Simulation summary

| Formula | Space group | Theory | Result |
|---|---|---|---|
| K$_2$TcH$_9$ | P$\bar{6}$2m | r2SCAN, for one domain at 0 K | magnitude of the longitudinal piezoelectric coefficient d$_{33}$ along c 0.0 pC/N |
| Na$_2$CuP | Cmcm | r2SCAN | electron effective mass 0.28 m_e |
| LaN$_2$ | C2/c | r2SCAN | calculated density 6.25 g/cc; energy relative to competing phases -16 meV atom⁻¹; density of states at the Fermi energy 0.49 per eV per atom |
| LiB6C | Amm2 | r2SCAN | average volume per atom 8 Å^3/atom |